Within DFT (PBEsol), the band of the antisymmetric Si-Cl stretch of Cl bonded to Si (2 modes per cell) at the reacting site after the step SiHCl3(g) → SiCl3* + H* (at the two atoms of one dimer (bare Si and bare Ge)) on bare Si(001)-2×1 (2.4 nm² cell) (remark: not checked against measurements; the product may have lower forms; rough, from few k-points) is found to have an absolute IR intensity A per cell (E ∥ surface, both directions summed) of 250 km/mol.
Within r2SCAN+rVV10, the band of the twist of CH2 bonded to two C (mixed with the rock of CH2 bonded to C and N; the lower in wavenumber of 2 such; one mode per cell) at the reacting site after the step O-H* + SiMe3(NC4H8) → O-SiMe2(NC4H8)* + CH4 on α-cristobalite SiO2(101) with a single-silanol density of 4.9 nm⁻² (1.6 nm² cell) (remark: not checked against measurements; the product may have lower forms) is found to have an I_IR per cell (E ⊥ surface) of 0.3 km/mol.
The band of the symmetric C-H stretch of CH3 bonded to Si (3 modes per cell) at the reacting site after the step SiMe3(NMe2) → SiMe3* + NMe2* on bare (110)-oriented Cu (1.1 nm² cell) was studied in rev-vdW-DF2 (remark: not checked against measurements; the product may have lower forms), where its I_IR per cell (E ⊥ surface) equals 13 km/mol.
Within DFT (PBEsol), the band of the C-H stretch of CH3 bonded to N (the lower in wavenumber of 2 such; one mode per cell) at the reacting site after the step SiMe3(NMe2) → SiMe3* + NMe2* on Ru(0001), with a quarter layer of O in hcp hollows (2×2) (1.0 nm² cell) (remark: not checked against measurements; the product may have lower forms) is found to have an I_IR per cell (E ⊥ surface) of 0.8 km/mol.
The band of the O-H stretch of hydrogen-bonded OH bonded to two Al (the lower in wavenumber of 2 such; one mode per cell) at the reacting site after the step O-H* + (O)2MoF4* → (O)3MoF3* + HF (earlier: MoF6 binds at O-H and loses F as HF, then the grafted group loses F as HF to another O-H) on OH-terminated α-Al2O3(0001) with 15.3 bridging OH nm⁻² (1.4 nm² cell) was studied in DFT (PBEsol) (remark: not checked against measurements; the product may have lower forms), where its I_IR per cell (E ⊥ surface) equals 77 km/mol.
Within rev-vdW-DF2, the band of the Ga-O stretch of OH bonded to Ga and Ti (one mode per cell) at the reacting site after the step O-H* + TiCl4 → O-TiCl3* + HCl on InGaZnO4 (amorphous, surface OH: 6.9 nm⁻²) (1.2 nm² cell) (remark: not checked against measurements; one small patch, and a learned potential made the glass; the product may have lower forms) is found to have an I_IR per cell (E ⊥ surface) of 7.8 km/mol.
Within DFT (PBEsol), the band of the C-H stretch of CH bonded to two C and two Mo (the lower in wavenumber of 2 such; one mode per cell) at the reacting site after the step C5H5* → C5H4* + H* (earlier: Cp is adsorbed alone) on bare (110)-oriented Mo (1.1 nm² cell) (remark: not checked against measurements; the product may have lower forms) is found to have an I_IR per cell (E ⊥ surface) of 0.2 km/mol.
The band of the rock of CH3 bonded to N (mixed with the antisymmetric deformation of CH3 bonded to N; the highest in wavenumber of 3 such; 3 modes per cell) at the reacting site after the step O-H* + Hf(NMe2)4 → O-Hf(NMe2)3* + HNMe2 on β-Si3N4(0001) (OH: 6.0 nm⁻², NH: 6.0 nm⁻²) (1.5 nm² cell) was studied in rev-vdW-DF2 (remark: not checked against measurements; the product may have lower forms), where its I_IR per cell (E ⊥ surface) equals 12 km/mol.
Within r2SCAN+rVV10, the band of the antisymmetric Hf-O stretch of O bonded to three Hf (mixed with the Hf-F stretch of F bonded to Hf; one mode per cell) on amorphous HfO2 with 6.7 F atoms/nm² (1.2 nm² cell) (remark: not checked against measurements; one small patch, and a learned potential made the glass) is found to have an I_IR per cell (E ⊥ surface) of 3.9 km/mol.
The band of the S-H stretch of SH bonded to Ge (one mode per cell) at the reacting site before the step S-H* + SiMe3(NMe2) → S-SiMe3* + HNMe2 on fully passivated Ge(100)-2×1 with one SH on each dimer atom along one side of the row and one H on each along the other (1.3 nm² cell) was studied in DFT (PBEsol) (remark: not checked against measurements; rough, from few k-points), where its absolute IR intensity A per cell (E ∥ surface, both directions summed) equals 42 km/mol.
Within r2SCAN+rVV10, the band of the skeletal bend at CH bonded to two C and Ir (mixed with the antisymmetric Ir-C stretch of CH bonded to two C and Ir; the 3rd highest in wavenumber of 4 such; one mode per cell) at the reacting site after the step RuCp2 → Ru(C5H5)* + C5H5* on bare Ir(111) (1.0 nm² cell) (remark: not checked against measurements; the product may have lower forms) is found to have an I_IR per cell (E ⊥ surface) of 0.0 km/mol.